Simulation summary

Mg3Hg3S4Te2 [P3m1, trigonal] / DFT (PBEsol) / elastic constant C44: 11.02 GPa / Poisson's ratio (Hill average): 0.369 / longitudinal speed of sound in a polycrystal: 3.548 km/s / transverse speed of sound in a polycrystal: 1.614 km/s / elastic Debye temperature: 180.2 K